Computed values

Calculations on an In atom (bonded to 5 O; 2.67 Å from the defect) at interstitial H (charge +1; as a hydroxyl; nearest metals Zn at 2.2 Å, In at 2.5 Å, In at 2.6 Å, Ga at 2.6 Å and In at 2.7 Å) in amorphous InGaZnO₄ with LAK on r2SCAN geometries (remark: such values missed their lab check, which had only other elements; a learned potential made the glass) yield a ¹¹⁵In C_Q of -247 MHz.